film of rock-salt MgO(100) on cubic TiC(100) by r2SCAN+rVV10 (remark: an idealized interface; this method failed its lab check) => inverse interface capacitance with relaxed ions 0.2 m²/F, added equivalent oxide thickness with relaxed ions 0.1 Å
film of monoclinic HfZrO4(001) on δ-NbN(100) by r2SCAN+rVV10 (remark: an idealized interface; this method failed its lab check) => inverse interface capacitance with relaxed ions -0.1 m²/F, added equivalent oxide thickness with relaxed ions 0.0 Å
film of SiO2(001) (P41212) on bcc Nb(100) by r2SCAN+rVV10 (remark: carriers leaked into the film; an idealized interface; this method failed its lab check) => inverse interface capacitance with relaxed ions -2.2 m²/F, added equivalent oxide thickness with relaxed ions -0.8 Å
film of monoclinic La2Si2O7(001) on fcc Al(100) by r2SCAN+rVV10 (remark: an idealized interface; this method failed its lab check) => inverse interface capacitance with relaxed ions 2.0 m²/F, added equivalent oxide thickness with relaxed ions 0.7 Å
film of tetragonal Zr3GeO8(001) on bcc Nb(100) by r2SCAN+rVV10 (remark: an idealized interface; this method failed its lab check) => inverse interface capacitance with relaxed ions -0.4 m²/F, added equivalent oxide thickness with relaxed ions -0.1 Å
film of SiO2(101) (P41212) on hexagonal WC(11-20) by r2SCAN+rVV10 (remark: an idealized interface; this method failed its lab check) => inverse interface capacitance with relaxed ions -1.0 m²/F, added equivalent oxide thickness with relaxed ions -0.3 Å
film of orthorhombic LaYO3(100) on hexagonal WN(10-10) by r2SCAN+rVV10 (remark: an idealized interface; this method failed its lab check) => inverse interface capacitance with relaxed ions 0.4 m²/F, added equivalent oxide thickness with relaxed ions 0.1 Å
film of tetragonal LaOCl(001) on fcc Pd(100) by r2SCAN+rVV10 (remark: an idealized interface; this method failed its lab check) => inverse interface capacitance with relaxed ions -0.5 m²/F, added equivalent oxide thickness with relaxed ions -0.2 Å